According to transition-state theory on rev-vdW-DF2//r2SCAN+rVV10 (no better than guessing on published processes), the initial uptake of dicarbonyl(cyclopentadienyl)(ethyl)ruthenium with no inhibitor on bare C54-TiSi2(001) surface relative to amorphous SiO2 (OH density 4.1 nm⁻²) (precursor partial pressure 10 Pa) (remark: this method missed its lab check on sticking probabilities; first steps on ideal surfaces, not a film's selectivity; one patch of a glass that a learned potential made; the slab has a lower form; this approach missed its lab check on selectivity; uptake on SiO2 is rough; uptake on TiSi2(001) may be too high) has a lg of the uptake rate on TiSi2(001) relative to that on SiO2, at 150 °C of 6.7, a lg of the uptake rate on TiSi2(001) relative to that on SiO2, at 250 °C of 6.4 and a lg of the uptake rate on TiSi2(001) relative to that on SiO2, at 350 °C of 6.2.